Computed values

Within PBEsol, a neutral Ti vacancy in ScZrTi2P2 (I4mm) (30-atom cell) is found to have an average DOS within approximately ±0.4 eV of the Fermi level of 0.746 states/eV per atom. Within r2SCAN-L, a neutral O monovacancy ($\mathrm{V_{O}}$) (next to 2 Ti) in trigonal Ba$_3$Ti$_2$MoO$_9$ (P$\bar{3}$m1) (30-atom host supercell) is found to have an average DOS within approximately ±0.4 eV of the Fermi level of 0.378 states/eV per atom. hexagonal Ag$_6$InSn (P$\bar{6}$m2) was studied in r2SCAN+SOC, where its average DOS within approximately ±0.4 eV of the Fermi level equals 0.278 states/eV per atom. Within rev-vdW-DF2, an As-on-Te substitution ($\mathrm{As_{Te}}$) (site 3 of 3) in monoclinic Hf$_2$Nb$_2$S$_5$Te$_3$ (Pm) (site fraction 1/6) is found to have an average DOS within approximately ±0.4 eV of the Fermi level of 0.450 states/eV per atom. orthorhombic VSnS$_3$Se (Ima2) was studied in PBEsol, where its average DOS within approximately ±0.4 eV of the Fermi level equals 0.513 states/eV per atom, its spin polarization ratio near the Fermi energy equals 29.58 %, its arithmetic mean of the Voigt and Reuss shear moduli equals 21.84 GPa, its Young's modulus E in the Hill approximation equals 54.78 GPa, its maximum atom-resolved spin moment equals 0.769 μ_B and its VRH Poisson's ratio equals 0.254. rhombohedral Sc$_4$IrCu$_2$In (R$\bar{3}$m) was studied in r2SCAN+D3(BJ), where its average DOS within approximately ±0.4 eV of the Fermi level equals 0.583 states/eV per atom. Within PBEsol, trigonal GeSi$_5$C$_2$ (P3m1) is found to have an average DOS within approximately ±0.4 eV of the Fermi level of 0.264 states/eV per atom. Within r²SCAN, tetragonal La$_4$CoPd$_3$Ge$_4$N$_4$ (I$\bar{4}$2m) is found to have an average DOS within approximately ±0.4 eV of the Fermi level of 0.359 states/eV per atom and an excess enthalpy over a mechanical mixture of P4/nmm LaPdGeN and P4/nmm LaCoGeN of 0.381 meV atom⁻¹. Within HISS, a Se-on-Te substitution ($\mathrm{Se_{Te}}$) (site 2 of 2) in triclinic Y$_6$As$_2$PTe$_3$ (P$\bar{1}$) (site fraction 1/9) is found to have an average DOS within approximately ±0.4 eV of the Fermi level of 0.284 states/eV per atom. Within HSE06, a neutral Ag monovacancy ($\mathrm{V_{Ag}}$) (site 4 of 4) in triclinic Ag$_4$Al$_7$ (P1) (33-atom host supercell) is found to have an average DOS within approximately ±0.4 eV of the Fermi level of 0.286 states/eV per atom. Within r²SCAN, a neutral C monovacancy ($\mathrm{V_{C}}$) (site 3 of 3) in monoclinic Ti$_8$C$_4$O$_3$ (C2/m) (30-atom host supercell) is found to have an average DOS within approximately ±0.4 eV of the Fermi level of 0.460 states/eV per atom. monoclinic Sc$_6$BiSb$_2$Se$_3$ (C2/m) was studied in r²SCAN, where its average DOS within approximately ±0.4 eV of the Fermi level equals 0.489 states/eV per atom, its arithmetic mean of the Voigt and Reuss shear moduli equals 45.95 GPa, its Young's modulus E in the Hill approximation equals 114.5 GPa, its excess enthalpy over a mechanical mixture of R$\bar{3}$m Sc$_2$BiSe and R$\bar{3}$m Sc$_2$SbSe equals 1.053 meV atom⁻¹, its VRH Poisson's ratio equals 0.246 and its polycrystalline longitudinal sound velocity equals 4.869 km s⁻¹. Y2NiSi3 (P6/mmm) was studied in r2SCAN-L, where its average DOS within approximately ±0.4 eV of the Fermi level equals 0.374 states/eV per atom. orthorhombic Ag$_4$AlGa (Pmc2$_1$) was studied in HISS+SOC, where its average DOS within approximately ±0.4 eV of the Fermi level equals 0.225 states/eV per atom. WMo8Pt3 (P2/m) was studied in HISS, where its average DOS within approximately ±0.4 eV of the Fermi level equals 0.599 states/eV per atom. Neutral antisite Ga on the Ta sublattice ($\mathrm{Ga_{Ta}}$) (14-fold site) in orthorhombic Ta$_5$GaB$_2$ (Fmmm) (32-atom host supercell) was studied in vdW-DF-cx, where its average DOS within approximately ±0.4 eV of the Fermi level equals 0.402 states/eV per atom.